First-principles data

## a-Ga-Zn-O (cation ratio Ga:Zn = 2:1), Ga atom (bonded to 4 O; to 5 O without the defect; 3.34 Å from the defect) at interstitial H (charge +1; as a hydroxyl; nearest metals Ga at 2.4 Å, Zn at 2.4 Å, Ga at 2.6 Å, Ga at 3.1 Å and Ga at 3.3 Å)
r2SCAN results
remark: not checked against measurements; a learned potential made the glass; without the cell's charged background, about 0.2 eV higher per unit of positive charge; with the core hole its sign may differ
Ga 1s BE shift (initial state only) vs. mean Ga BE of the defect-free film: 0.60 eV
ΔEB(Ga 1s, initial state) with respect to the same site in the defect-free cell: 0.34 eV

## wurtzite GaN with Be on 4.17% of the cation sites and Hf on 4.17% of the cation sites, stress-free, one quasi-random Ga44Be2Hf2N48 cell, uniform polarization reversal through the layered hexagonal structure
HSE06 on r²SCAN+rVV10 geometries results
remark: not checked against measurements
ferroelectric switching barrier: 430.2 meV per formula unit

## ferroelectric orthorhombic HfO2, O–O defect pair (O_{i}–O_{i}), charge +1, spin 1/2, about C1 symmetry, nucleus: O with 3 Hf at 2.06 to 2.18 Å, 3.36 Å from the atom with the most spin
r²SCAN on HSE06 geometries results
remark: this charge is never the stable one; the electron may be partly the host's own
¹⁷O nuclear quadrupole coupling e²Qq/h: 1.56 MHz
spin density integrated over the atom's Voronoi cell: 0.023 electrons

## gas-phase dissociative ionization e⁻ + Te(NH2)(OtBu) → Te(NH2)⁺ + OtBu + 2 e⁻
ωB97M-V//ωB97X-D3(BJ) results
remark: not checked against measurements; a ground state's spin is unsure
Eth (thermochemical, 0 K): 10.50 eV

## zinc-blende AlAs (F-43m), Sn on Al's site next to a vacancy of Al, in the lowest form on its migration path
PBEsol results
remark: a rival form or path lies close; not checked against measurements
lowest eigenvalue of the elastic dipole tensor in charge state -2, with the Fermi level at the VBM (positive for lattice expansion): -4.8 eV
elastic dipole P_mid (intermediate eigenvalue, positive for outward expansion of the crystal), charge -2, EF = VBM: -3.5 eV
highest elastic dipole principal value for the defect with charge -2, Fermi level at the top of the valence band (expansion positive): -3.0 eV

## a-In-Zn-O (cation ratio In:Zn = 5:1), O atom (bonded to 3 In and 1 Zn; to 3 In without the defect; 3.32 Å from the defect) at interstitial H (charge -1; as H on metal; nearest metals In at 1.9 Å, In at 2.0 Å, Zn at 2.7 Å, In at 2.9 Å and In at 3.5 Å)
r2SCAN results
remark: not checked against measurements; a learned potential made the glass; usually not the lowest form at this charge; includes a lasting rearrangement of the glass; without the cell's charged background, about 0.2 eV higher per unit of positive charge; with the core hole its sign may differ
O 1s BE shift (initial state only) vs. mean O BE of the defect-free film: -0.14 eV
ΔEB(O 1s, initial state) with respect to the same site in the defect-free cell: 0.28 eV

## amorphous InGaZnO_x (In/Ga/Zn molar ratio 10/1/1), O atom (neighbours In at 2.06 Å (which has 5 O), In at 2.11 Å (5 O), In at 2.15 Å (5 O)), quenched sample no. 5, free of defects, convolved with a 1 eV broadening function, energies calibrated on the observed peak of ZnO
LAK with a full core hole on r²SCAN geometries results
remark: not checked against measurements; a learned potential made the glass
O K-edge absorption intensity at the top of peak 1 of 2 (as a cross section): 0.82 Mb
O K-edge absorption cross section at the 2nd of 2 peaks: 0.75 Mb

## α-cristobalite SiO2(101) with 4.9 single silanols per nm², band of the symmetric C-H stretch of CH3 bonded to Si (3 modes per cell) at the reacting site before the step O-SiMe3* + ZrCl4 → O-ZrCl3* + SiMe3Cl (earlier: SiMe3(NMe2) binds at O-H and loses NMe2 as HNMe2), 1.6 nm² cell
r²SCAN+rVV10 results
mean bond length ⟨r⟩ of the stretching bonds: 1.095 Å
Cartesian force constant of the bonded pair projected onto the bond axis: 30.0 eV/Å²